Calculated properties

Within r2SCAN+rVV10, the band of the C-H stretch of CH3 bonded to N (the higher in wavenumber of 2 such; 2 modes per cell) at the reacting site after the step N-H* + SiMe2(NMe2)2 → N-SiMe2(NMe2)* + HNMe2 on β-Si3N4(0001) with 6.0 NH2/nm² and 6.0 NH/nm² (1.5 nm² cell) (remark: not checked against measurements; the product may have lower forms) is found to have an infrared intensity (per cell, field normal to the surface) of 6.6 km/mol.
Within PBEsol, the band of the rock of CH3 bonded to N (mixed with the rock of CH3 bonded to C; the lower in wavenumber of 2 such; 4 modes per cell) at the reacting site before the step O-H* + O-Hf(NEtMe)3* → (O)2Hf(NEtMe)2* + HNEtMe (earlier: Hf(NEtMe)4 binds at O-H and loses NEtMe as HNEtMe) on amorphous SiO2 with 4.1 OH per nm² (1.5 nm² cell) (remark: not checked against measurements; one small patch, and a learned potential made the glass; rough, from few k-points) is found to have an infrared intensity (per cell, summed over both in-plane directions) of 9.8 km/mol.
The band of the bend of SiH bonded to three Si (24 modes per cell) on H-passivated Si(110) surface with one H bonded to each top-layer Si (1.3 nm² cell) was studied in r2SCAN+rVV10 (remark: not checked against measurements; this method's intensities are noisy on Si and Ge, and weak ones by twofold or more), where its infrared intensity (per cell, field normal to the surface) equals 9.6 km/mol.
The band of the Si-O stretch of O bonded to two Al and Si (mixed with the skeletal bend at Si bonded to two C, N and O; one mode per cell) at the reacting site after the step O-H* + SiMe2(NMe2)2 → O-SiMe2(NMe2)* + HNMe2 on hydroxylated (0001) surface of α-Al2O3 at a bridging OH coverage of 15.3 nm⁻² (1.4 nm² cell) was studied in r2SCAN+rVV10 (remark: not checked against measurements; the product may have lower forms), where its infrared intensity (per cell, field normal to the surface) equals 180 km/mol.